According to r2SCAN+rVV10, the band of the antisymmetric Mo-Cl stretch of Cl bonded to Mo (mixed with the motion of the slab's own bonds; 2 modes per cell) at the reacting site after the step Si-H* + MoOCl4 → Si-MoOCl3* + HCl on H–Si(100)(2×1) with one Si–H bond per dimer atom (1.2 nm² cell) (remark: the product may have lower forms; less sure, as it couples to atoms that were held) has a relative weight of the specified vibration in the band of 52 %.

At the B2GP-PLYP-D3(BJ)//ωB97X-D3(BJ) level, the gas-phase dissociative ionization e⁻ + Ti(MeCp)H3 → Ti(MeCp)H2 + H⁺ + 2 e⁻ (remark: not checked against measurements) shows a thermochemical threshold at 0 K of 16.02 eV.